Calculated properties

Crystal; Space group; System; Functional; Remark; Result
ZnAs2F12; P-1; at 4.5 GPa; r2SCAN+D3(BJ); doubtful; directional harmonic mean hole mass ⟨1/mh*⟩⁻¹ 3.645 m0
GaS; R-3m; +1% biaxial strain in the (10-10) plane; rev-vdW-DF2; -; "directional harmonic mean hole mass ⟨1/mh*⟩⁻¹ 0.395 m0; strain-induced change in total energy 0.722 meV per atom; average in-plane normal stress (+ tensile, − compressive) 0.715 GPa"
C4H8N10S8; #2; -; rVV10; doubtful; directional harmonic mean hole mass ⟨1/mh*⟩⁻¹ 2.562 m0
Cs3AuGe4; #59; -1% uniaxial strain along [010]; LDA; -; directional harmonic mean hole mass ⟨1/mh*⟩⁻¹ 0.442 m0
β-Lu2Si2O7; -; at 1.5 GPa; WC; -; directional harmonic mean hole mass ⟨1/mh*⟩⁻¹ 2.683 m0
Hf2Zr2S7Se; #156; -; rev-vdW-DF2; -; directional harmonic mean hole mass ⟨1/mh*⟩⁻¹ 0.299 m0
ZnAc2O4; I4/mmm; -; PBEsol; -; directional harmonic mean hole mass ⟨1/mh*⟩⁻¹ 0.681 m0
Pb3Mg2Se2Te3; R3m; -; r2SCAN; -; directional harmonic mean hole mass ⟨1/mh*⟩⁻¹ 0.226 m0
Cs6RbKAu4P4; #8; -; LDA; -; directional harmonic mean hole mass ⟨1/mh*⟩⁻¹ 1.080 m0
SnGe3Se3Te; #6; -; LDA; -; directional harmonic mean hole mass ⟨1/mh*⟩⁻¹ 0.356 m0
beta-AgAlO2; -; -; vdW-DF-C09; -; directional harmonic mean hole mass ⟨1/mh*⟩⁻¹ 2.277 m0
C12H12S4; #14; -; rVV10; -; directional harmonic mean hole mass ⟨1/mh*⟩⁻¹ 0.903 m0
Ga2AlB2P5; #160; +2% uniaxial strain along [0001], other dimensions held; PBEsol; -; "directional harmonic mean hole mass ⟨1/mh*⟩⁻¹ 0.308 m0; strain-induced change in total energy 5.010 meV per atom; applied uniaxial stress (σ > 0 for tension) 4.822 GPa"
Si2C3; C2/m; -; GLLB-SC; -; directional harmonic mean hole mass ⟨1/mh*⟩⁻¹ 0.415 m0
Rb2SrCdAs2; P-4m2; -; r2SCAN; -; directional harmonic mean hole mass ⟨1/mh*⟩⁻¹ 0.971 m0
Bi4S3Te3; #8; +3% biaxial strain in the (0001) plane; r2SCAN+D4; -; directional harmonic mean hole mass ⟨1/mh*⟩⁻¹ 1.724 m0
C2Cl4N3P; #63; -2% uniaxial strain along [001]; r2SCAN+D3(BJ); -; "directional harmonic mean hole mass ⟨1/mh*⟩⁻¹ 1.857 m0; strain-induced change in total energy 0.834 meV per atom; applied uniaxial stress (σ > 0 for tension) -0.756 GPa"
MgZn5O6; C222; -0.8% biaxial strain in the (010) plane; r2SCAN; -; "directional harmonic mean hole mass ⟨1/mh*⟩⁻¹ 0.684 m0; strain-induced change in total energy 0.422 meV per atom; average in-plane normal stress (+ tensile, − compressive) -0.754 GPa"
C14H12N2S4; P-1; at 2 GPa; r2SCAN+D4; -; directional harmonic mean hole mass ⟨1/mh*⟩⁻¹ 2.797 m0
InS; P63/mmc; at 4 GPa; LDA; -; directional harmonic mean hole mass ⟨1/mh*⟩⁻¹ 0.357 m0
Y2SeO6; I-42m; -; r2SCAN; doubtful: two programs disagree under PBEsol; directional harmonic mean hole mass ⟨1/mh*⟩⁻¹ 1.891 m0
In2GaAlP4; #160; +0.8% biaxial strain in the (0001) plane; LAK; -; directional harmonic mean hole mass ⟨1/mh*⟩⁻¹ 0.299 m0
C8H10; #14; -; rVV10; doubtful; directional harmonic mean hole mass ⟨1/mh*⟩⁻¹ 5.579 m0
Sr2AlNbO6; C2/m; -; SOGGA; doubtful; directional harmonic mean hole mass ⟨1/mh*⟩⁻¹ 1.143 m0
CTe2; #136; -; r2SCAN-L; -; directional harmonic mean hole mass ⟨1/mh*⟩⁻¹ 0.769 m0
TiRuAl2; #216; +1.5% biaxial strain in the (111) plane; GLLB-SC; -; directional harmonic mean hole mass ⟨1/mh*⟩⁻¹ 0.620 m0
orthorhombic GeSe; -; +1.5% uniaxial strain along [010], other dimensions held; LDA; doubtful; directional harmonic mean hole mass ⟨1/mh*⟩⁻¹ 1.584 m0
Sc3In2Al2N7; #160; -; r2SCAN; -; directional harmonic mean hole mass ⟨1/mh*⟩⁻¹ 0.641 m0
HfZrMo4O16; #5; -; r2SCAN; doubtful; directional harmonic mean hole mass ⟨1/mh*⟩⁻¹ 2.100 m0
RbKC2O2; #63; +1.5% uniaxial strain along [010]; PBEsol; doubtful; directional harmonic mean hole mass ⟨1/mh*⟩⁻¹ 2.543 m0
Li7TaO6; #146; +1.5% shear strain between [11-20] and [1-100]; vdW-DF-C09; -; "directional harmonic mean hole mass ⟨1/mh*⟩⁻¹ 1.169 m0; strain-induced change in total energy 0.320 meV per atom; τ_shear 0.730 GPa"
K2CaSnO4; P2/m; -; TM; doubtful; directional harmonic mean hole mass ⟨1/mh*⟩⁻¹ 1.251 m0